Within LAK, TiSn₃S₇Se (R3m, #160) is found to have a mean electron mass of 0.60 m_e.
Within DFT (PBEsol), In3VO4 (Imm2) is found to have a volume of 17.9 Å³/atom.
Within PET-OMAD-S+D3(BJ) (machine-learned potential), C₄₀H₆₀N₂O₆ (P-1, #2) (at 2 GPa) is found to have a lowest optical phonon at the zone centre (negative if imaginary) of 55.69 cm⁻¹.
K₄InBrCl₄ (Cm, #8) (-2.4% biaxial strain in the (001) plane) was studied in AM05, where its computed smallest direct gap equals 3.247 eV.